| Crystal | Symmetry | Case | Method | Remark | Result |
|---|---|---|---|---|---|
| InF$_2$ | C2/c, No. 15 | (11$\bar{1}$) surface plane, outermost layer a half layer of In, subsurface F, from the bulk band edges | DFT-r2SCAN | - | CBM depth below vacuum 4.20 eV |
| Li$_2$MgIr | P$\bar{4}$3m, No. 215 | (111) surface plane, outermost layer a half layer of Li, subsurface Li | DFT-r2SCAN | - | workfunction 2.97 eV |
| Cu$_2$TiSe$_3$ | C2/m, No. 12 | Fe$_\text{Cu}$ defect, most favourable growth environment for this defect, position 4i, (x, y, z) = (0.04, 0, 0.16) | r²SCAN with HSE06 band edges | - | formation energy for E$_F$ in the middle of the band gap 0.22 eV |
| B1 lead(II) telluride | - | N$_\text{Te}$ defect | r²SCAN+rVV10 with HSE06 band edges | - | (−/0) charge transition level above the VBM 0.00 eV; (−/0) charge transition level below the CBM 1.15 eV |
| CaPtSi | P213 | neutral Pt vacancy, Pt-rich | DFT-r2SCAN | - | E$_f$ 2.77 eV |
| Sc$_4$Te$_4$Se | C2/m, No. 12 | (001) surface plane, outermost layer Te, subsurface Sc and Te | r²SCAN+rVV10 | - | surface relaxation Δz of the outer Te atoms (relative to the slab center, outward positive) 0.04 Å |
| Ca5Al6O14 | Cmc21 | (010) surface, ending in 2 O (out of CaO2) over half a plane of Al2O2, Ca (out of CaO2) and 2 O, from the bulk band edges | DFT-r2SCAN | - | ionisation energy 6.66 eV |
| Cs$_3$LiTi$_7$O$_{16}$ | P1, No. 1 | F$_\text{O}$ defect, 1a (0.15, 0.44, 0.23) | r²SCAN with HSE06 band edges | further charges may be stable; Its formation energy is below zero at every Fermi level, so either the crystal takes up this defect in bulk, or a competing phase that would limit it isn't listed | number of unpaired electrons (q = +1) 0.00; number of unpaired electrons (q = 0) 1 |
| Er2MgSe4 | Fd-3m | Mg vacancy, in the growth that favours it most | r²SCAN+rVV10 with HSE06 band edges | - | formation energy for E$_F$ in the middle of the band gap 1.14 eV |
| YbS$_2$ | P$\bar{1}$, No. 2 | (120) surface plane, outermost layer 2 S, subsurface 5 S | DFT-r2SCAN | - | workfunction 5.53 eV |
| Ga$_3$AlO$_6$ | R$\bar{3}$, No. 148 | V$_\text{Ga}^{×}$ defect, Ga-rich growth conditions, 6c site at fractional coordinates (0, 0, 0.18) | DFT-r2SCAN | - | E$_f$ 9.75 eV |
| SrZn$_2$As$_2$ | P$\bar{3}$m1, No. 164 | O$_\text{As}$ defect | r²SCAN with HSE06 band edges | - | zero-phonon line for hole capture in charge state 0 0.95 eV; relaxation energy for hole capture in charge state 0 0.64 eV; average phonon energy ⟨ħω⟩ for hole trapping at a defect of charge 0 18 meV; lower bound on the Huang–Rhys factor S for hole capture in charge state 0 36.6; classical barrier for nonradiative hole capture in charge state 0 0.04 eV |
| ScNiCuSi$_2$ | I$\bar{4}$m2, No. 119 | (001) surface plane, outermost layer a half layer of Sc, subsurface Si | DFT-r2SCAN | - | isotropic part of the surface stress tensor (positive for tension) 0.3 N/m |
| monoclinic HfO2 | P21/c | Ba on Hf's site next to N on O's site | DFT-HSE06 | - | M$_{tot}$ (q = +2) 1 μ_B; M$_{tot}$ (q = -1) 0 μ_B; M$_{tot}$ (q = -3) 0 μ_B |
| Ba$_2$AgAuP$_2$ | P$\bar{6}$m2, No. 187 | (10$\bar{1}$1) surface plane, outermost layer Ag, subsurface P and, on the other side, outermost layer Ba, subsurface Au | r²SCAN+rVV10 | - | mean surface excess energy per unit area 0.98 J m-2; azimuthally averaged mean surface stress (tensile > 0) 0.4 N/m |
| Ca2Bi2Se5 | P-3m1 | Se on Bi's site, in the growth that favours it most | r²SCAN+rVV10 with HSE06 band edges | further charges may be stable | formation energy for E$_F$ in the middle of the band gap 1.02 eV |